Au2GeBi2 in P-1, (100) surface, 7.9 Å film / DFT (r2SCAN) (remark: doubtful: it includes the strain energy of another functional's geometry) / surface energy: 0.32 J/m2
HfZr2S3Se3 in R3, isolated sheet, 2 layers / rVV10 / hole mass (harmonic mean over directions): 0.220 m_e
Ir3Rh15Al16Ga2 in C2/m, far pair / hybrid DFT (HSE06) (remark: doubtful: it includes the strain energy of another functional's geometry) / interaction energy of the pair (negative for attraction): 0.005 eV
MgLa2Y in P4mm, Hf substituting for Y, 1 in 8 / DFT (r2SCAN) / lattice constant a: 3.738 Å / lattice constant c: 9.208 Å / mean distance from the doped site to its 12 nearest neighbours: 3.446 Å / change in volume per atom: -1.922 %
InGa4As2Sb3 in I-4m2, (100) surface, 4.3 Å film / DFT (PBEsol) / theoretical smallest direct gap: 0.510 eV
BaAu3Ge in I4mm, (100) surface, 4.7 Å film / hybrid DFT (HSE06) / density of states within about 0.2 eV of the Fermi level: 0.493 states/eV per atom
barium scandium tin oxide Ba2ScSnO6 in Fm-3m, substitutional Bi on the Sn site, 1 in 4 / r2SCAN+SOC / density of states within about 0.4 eV of the Fermi level: 0.653 states/eV per atom
Ti2Si in P-62m, (10-10) surface, 11.8 Å film / hybrid DFT (HSE06) / work function: 3.87 eV
YNi2CuGa4 intermetallic in R-3m, (11-20) surface, 8.1 Å film / vdW-DF2 / work function: 4.48 eV
lutetium zirconium oxide Lu2Zr2O7 in C2/m / EV93 / theoretical smallest direct gap: 5.045 eV
lithium strontium ruthenium oxide LiSr2RuO6 in I4/m, (100) surface, 8.2 Å film / DFT (r2SCAN) (remark: doubtful: the cells may differ in a second way, such as a distortion that only some of them made, so their differences needn't come from the stated change) / surface energy: 0.89 J/m2
aluminum chloride AlCl3, substitutional Sn on the Al site in a sheet, 1 in 8 / HISS / electron affinity: 5.10 eV
Mg2Al3B10 in P6/mmm, P substituting for B (site 2 of 3), 10% P / hybrid DFT (HSE06) / density of states within about 0.4 eV of the Fermi level: 0.102 states/eV per atom
K2MnI3Cl3 in Fmm2 / DFT (LDA) (remark: doubtful: it includes the strain energy of another functional's geometry) / energy of formation: -1.30 eV/atom
gallium aluminum antimonide GaAlSb2 in C222 / r2SCAN+SOC (remark: doubtful: it includes the strain energy of another functional's geometry) / energy of formation: 0.08 eV/atom
TaCu2Al intermetallic in P4/mmm / DFT (PBEsol) / density of states within about 0.4 eV of the Fermi level: 0.509 states/eV per atom